GGA-PBEsol gives Sn substituting for W (Sn(W)) in D019 WIr3 (1 out of 6) a density of states within about 0.4 eV of the Fermi energy of 0.480 states/eV per atom. LAK gives Pb substituting for Nb (Pb(Nb)) in C15 NbCr2 (Fd-3m, no. 227) (1 out of 8) a density of states within about 0.4 eV of the Fermi energy of 0.818 states/eV per atom.